DFT results

compound & symmetry & case & method & remark & result \\
\hline
Pd-Ni compound PdNi & #12 & (0 0 1)-oriented surface, 4.3 Å slab & WC & - & work function Φ 5.12 eV \\
palladium germanide Pd$_{2}$Ge & #139 & (1 0 0)-oriented surface, 13.9 Å slab & r2SCAN meta-GGA & - & work function Φ 4.70 eV \\
Ti$_{8}$N$_{4}$O & #115 & Cl$_{\mathrm{N}}$ (site 2 of 3), site fraction 1/8 & r2SCAN meta-GGA & doubtful & ΔE$_{sub}$ 4.13 eV \\
Mg-Rh-Ag compound Mg$_{3}$RhAg$_{2}$ & #164 & - & HSE06 hybrid DFT & - & computed bandgap 0.00 eV \\
Ni-Ag-Cu-Al compound Ni$_{2}$AgCuAl$_{6}$ & #156 & (11-20)-oriented surface, 8.2 Å slab & mBEEF & - & computed bandgap 0.00 eV \\
zinc telluride ZnTe & #181 & Mo$_{\mathrm{Zn}}$, site fraction 1/12 & SevenNet-0 (machine-learned potential) & - & ΔE$_{sub}$ 1.12 eV \\
K2CuNbSe4 & Fddd & (010) surface, 10.0 Å film & HSE06 hybrid DFT & - & computed minimum direct band gap 2.034 eV \\
Sc3Rh2PdGa3 & P-62m & - & DFT (PBEsol) & - & computed bandgap 0.00 eV \\
NiCu2Al & I-4m2 & - & DFT (PBEsol) & - & average DOS within approximately ±0.2 eV of the Fermi level 0.428 states/eV per atom; mean magnitude of the group velocity on the Fermi surface 6.541 10⁵ m/s; G$_{H}$ 60.98 GPa; polycrystalline Young's modulus (Hill) 163.4 GPa; elastic constant C$_{11}$ 211.5 GPa; elastic constant C$_{12}$ 140.3 GPa \\
Y-Zr-Ti-Ni compound YZrTiNi$_{9}$ & #160 & - & r2SCAN meta-GGA & - & shear sound speed (polycrystalline) 3.035 km s⁻¹; Θ$_{D}$ (elastic) 430.3 K \\
SrAu$_{2}$SnSe$_{2}$S$_{2}$ & #5 & - & PET-MAD-S 1.6 (machine-learned potential) & doubtful: it relaxed to a cell whose proportions differ from the given one's by over 8% & bulk modulus B$_{0}$ 23 GPa \\
Cu2SnTe3 & Cm & Si substituting for Sn, 1 in 5 & HSE06 hybrid DFT & doubtful: the average over energy may be far from the value at the Fermi level itself, and can even change the other way & average DOS within approximately ±0.4 eV of the Fermi level 0.049 states/eV per atom \\
PtPdS4 & C2/m & - & TPSS & - & harmonic mean of the directional hole effective masses 1.768 m0 \\
RaBe2P2 & I4/mmm & (100) surface, 5.6 Å film & HSE06 hybrid DFT & - & ionization potential (IP) 4.10 eV \\
TaMo3Se8 & P-6m2 & Te substituting for Se (site 4 of 4), 1 in 24 & r²SCAN+D3(BJ) & - & average DOS within approximately ±0.4 eV of the Fermi level 0.205 states/eV per atom \\
V-Al compound V$_{3}$Al & #123 & Ta$_{\mathrm{V}}$ (9-fold site), 16.7% Ta doping & r2SCAN meta-GGA & - & average DOS within approximately ±0.4 eV of the Fermi level 0.770 states/eV per atom \\
KTe$_{3}$O$_{6}$F & #148 & Sr$_{\mathrm{K}}$, site fraction 1/4 & HSE06 hybrid DFT & - & computed largest energy gap near the Fermi level 4.226 eV; computed E$_{gap}$ (HOMO-LUMO) 0.000 eV \\
HgAsP & #160 & - & HISS & - & computed minimum direct band gap 1.571 eV \\
Be$_{3}$ZnSeTe$_{3}$ & #25 & - & DFT (PBEsol) & - & E$_{form}$ -0.42 eV atom⁻¹ \\
strontium platinum gallium germanide SrPt$_{2}$GaGe & #129 & - & r²SCAN+D3(BJ) & - & average DOS within approximately ±0.2 eV of the Fermi level 0.523 states/eV per atom \\
V$_{2}$AlC MAX phase & - & Cu$_{\mathrm{V}}$, site fraction 1/16 & DFT-LDA & doubtful: it includes the strain energy of another functional's geometry & ΔE$_{sub}$ 2.71 eV \\
CaMg2Rh & Pnma & - & HSE06 hybrid DFT & - & average DOS within approximately ±0.4 eV of the Fermi level 0.401 states/eV per atom \\
Ta$_{5}$NbAs$_{3}$P$_{3}$ & #156 & B$_{\mathrm{P}}$ (site 1 of 3), site fraction 1/9 & PET-MAD-S 1.6 (machine-learned potential) & - & ΔE$_{sub}$ 1.70 eV \\
Sc-Pd-Zn-In compound Sc$_{2}$Pd$_{4}$ZnIn & #166 & Hf$_{\mathrm{Sc}}$, site fraction 1/8 & DFT (PBEsol) & - & ΔE$_{sub}$ 0.43 eV \\